compound & symmetry & system & theory & remark & substitution energy [eV] \\
\hline
MgZr₁₂Al₃ intermetallic & P4/mmm & Ge at the Al position (site 1 of 2), 1 in 6 & optB88-vdW & doubtful: it includes the strain energy of another functional's geometry & -0.08 \\
cadmium zinc sulfide CdZn₃S₄ & P4̄m2 & Ga at the Zn position (site 1 of 2), 1 in 12 & PET-OMat-S (machine-learned potential) & - & 0.88 \\
TiNb2Ga4 & I4/mmm & W substituting for Ti, 1 in 4 & DFT (PBEsol) & - & 2.51 \\
tantalum niobium carbide TaNb₅C₆ & P3̄m1 & S at the C position (site 3 of 3), 1 in 24 & DFT (r2SCAN) & doubtful & 0.44 \\
4Hc-tantalum diselenide & - & W at the Ta position (site 1 of 2), 1 in 12 & rMS-RPBEl & doubtful: it includes the strain energy of another functional's geometry & 0.94 \\
gallium tantalate & Cmmm & S at the O position (next to 1 Ga and 2 Ta), 1 in 16 & hybrid DFT (HSE06) & - & 4.12 \\
KIO3 & R3c & Rb substituting for K, 1 in 6 & hybrid DFT (HSE06) & - & 0.00 \\
La₄AgZn₃ intermetallic & P4/mmm & Y at the La position (next to 4 Ag, 6 La and 4 Zn), 1 in 16 & DFT (LDA) & doubtful: it includes the strain energy of another functional's geometry & -0.19 \\
Zr₅Pb₃ intermetallic & P6₃/mcm & Sn at the Pb position, 1 in 12 & MACE-MPA-0 (machine-learned potential) & - & -0.83 \\
strontium palladium gallium silicide SrPd₂GaSi & P4/nmm & Sb at the Si position, 1 in 8 & MS-PBEl & doubtful: it includes the strain energy of another functional's geometry & -0.36 \\
yttrium copper oxide YCu₆O₈ & Fm3̄m & N at the O position, 1 in 32 & SevenNet-l3i5 (machine-learned potential) & - & 3.45 \\
InSeO₃F & P2₁/m & H at the O position (2-fold site), 1 in 12 & hybrid DFT (HSE06) & - & 3.62 \\